formula & system & method & remark & result \\
\hline
(1̄11)-oriented monoclinic ZrO₂ after surface hydroxylation (4.5 × 10¹⁴ OH/cm² in bridging sites) & C atom (bonded to 2 H, C and Si) of intact adsorbed Si(nPr)(OMe)3, coverage 0.75 per nm² & PBEsol ΔSCF on r²SCAN+rVV10 geometries & its lab check passed, but had no case like this; a bond of the surface opens & C 1s BE (vs. E_vac of the adsorbate-free surface, one-point calibration to experiment) 289.27 eV \\
fluorinated (1̄11) facet of m-HfO₂ (θ_F = 18.3 nm⁻²) & C atom (bonded to 3 H and C; 1.9 Å above the adsorbate-free surface's top heavy atom) of intact adsorbed ZnEt2, coverage 0.76 per nm² & r²SCAN ΔSCF on r²SCAN+rVV10 geometries & its lab check passed, but had no case like this; the surface is metastable, as it has a lower form; a bond of the surface opens & C 1s BE (vs. E_vac of the adsorbate-free surface, one-point calibration to experiment) 289.84 eV \\
Ru(0001) slab with an ordered (2×2) overlayer of O adatoms in threefold hcp positions (¼ monolayer) & C atom (in C2H6In; bonded to 3 H and In; one of 2 alike) of the adsorbed product of the step InMe3 → InMe2* + Me*, coverage 0.99 per nm² & r²SCAN ΔSCF on r²SCAN+rVV10 geometries & its lab check passed, but had no case like this; the product may have lower forms & BE(C 1s) relative to the Fermi edge with single-line experimental calibration 284.37 eV \\
α-cristobalite SiO₂(101) slab with single (Q3) silanols at a coverage of 4.9 nm⁻² & C atom (in C4H12NO3Si; bonded to H, N, O and C) of the adsorbed product of the step O-SiH2(NEt2)* + O3 → O-SiH2(NEtCHMe-OOOH)* (earlier: SiH2(NEt2)2 binds at O-H and loses NEt2 as HNEt2), coverage 0.61 per nm² & PBEsol ΔSCF on r²SCAN+rVV10 geometries & its lab check passed, but had no case like this; the product may have lower forms & C 1s BE (vs. E_vac of the adsorbate-free surface, one-point calibration to experiment) 293.01 eV \\
OH- and H-passivated Si(100)-2×1 (one of each per dimer, OH lining one side of the row and H the other) & C atom (in a molecule with no bond to the surface; bonded to 3 H and N; one of 3 alike) of intact adsorbed NMe3, coverage 0.85 per nm² & PBEsol ΔSCF on r²SCAN+rVV10 geometries & the surface is metastable, as it has a lower form & C 1s BE (vs. E_vac of the adsorbate-free surface, one-point calibration to experiment) 290.64 eV \\
clean (0001) surface of β-Si₃N₄ & C atom (bonded to 3 H and C; 2.0 Å above the adsorbate-free surface's top heavy atom; one of 7 alike) of intact adsorbed Ti(OiPr)4, coverage 0.67 per nm² & PBEsol ΔSCF on r²SCAN+rVV10 geometries & its lab check passed, but had no case like this; the surface is metastable, as it has a lower form & C 1s BE (vs. E_vac of the adsorbate-free surface, one-point calibration to experiment) 290.48 eV \\
hydroxylated α-Al2O3(0001), with 15.3 bridging OH per nm² & C atom (bonded to 3 C; 3.8 Å above the adsorbate-free surface's top heavy atom) of intact adsorbed Mg(EtCp)2, coverage 0.73 per nm² & r²SCAN ΔSCF on r²SCAN+rVV10 geometries & its lab check passed, but had no case like this; partly dissociated, with a bond stretched by over 18% & C 1s BE (vs. E_vac of the adsorbate-free surface, one-point calibration to experiment) 286.70 eV \\
bare Cu(111) slab & C atom (bonded to 3 H and N; one of 8 alike) of intact adsorbed Sn(NMe2)4, coverage 0.67 per nm² & r²SCAN ΔSCF on r²SCAN+rVV10 geometries & its lab check passed, but had no case like this; partly dissociated, with a bond stretched by over 18%; at best metastable, as a reacted form is lower; a charge-transfer final state, so the main line may lie higher & BE(C 1s) relative to the Fermi edge with single-line experimental calibration 285.18 eV \\